DFT results

Q: What does r2SCAN meta-GGA give for Nb in Im$\bar{3}$m (under (110)[1$\bar{1}$0] shear, all other stress components relaxed) (remark: past the first instability in r2SCAN)?
A: The stored elastic energy under 7% shear deformation is 14.2 meV per atom, the stored elastic energy under 10.5% shear deformation is 30.6 meV per atom, the stored elastic energy under 14% shear deformation is 54.8 meV per atom, the stored elastic energy under 17.5% shear deformation is 86.6 meV per atom, the stored elastic energy under 19.2% shear deformation is 104.2 meV per atom and the stored elastic energy under 21% shear deformation is 122.7 meV per atom.

Task: estimate the r2SCAN meta-GGA result for C1 Si1 in F$\bar{4}$3m (under uniaxial compression along [111], all other stress components relaxed).
Answer: strain energy at 24% compressive strain 1250.4 meV per atom, strain energy at 26% compressive strain 1447.3 meV per atom and strain energy at 28% compressive strain 1635.7 meV per atom

Task: estimate the r2SCAN meta-GGA result for Be1 Se1 in F$\bar{4}$3m (tensile loading in the [100] direction, uniaxial stress state).
Answer: deformation energy ΔE at 15% strain in tension 128.5 meV per atom, deformation energy ΔE at 17.5% strain in tension 173.9 meV per atom, deformation energy ΔE at 20% strain in tension 225.6 meV per atom, deformation energy ΔE at 22.5% strain in tension 283.1 meV per atom, deformation energy ΔE at 25% strain in tension 346.0 meV per atom and deformation energy ΔE at 27.5% strain in tension 414.0 meV per atom

Task: estimate the r2SCAN meta-GGA result for Ni3Si in Pm-3m (L12 structure, in tension along [100], other stresses relaxed) (remark: run without spin, though a magnetic state lies lower at the highest stress; past the first instability in r2SCAN).
Answer: deformation energy ΔE at 20% strain in tension 272.8 meV per atom, deformation energy ΔE at 22.5% strain in tension 332.7 meV per atom, deformation energy ΔE at 25% strain in tension 395.2 meV per atom, deformation energy ΔE at 27.5% strain in tension 458.8 meV per atom, deformation energy ΔE at 30% strain in tension 522.3 meV per atom and deformation energy ΔE at 32.5% strain in tension 585.5 meV per atom